Computed values

Crystal, Symmetry, Functional, net spin moment [μ_B/atom]
GeSi2, I41/amd, r²SCAN, 0.00
TlLuZr2O6, "R-3, #148", r²SCAN, 0.00
CaPd2Ga2, "I4/mmm, #139", GGA-PBEsol, 0.00
ScInO3, R3c, HSE, 0.00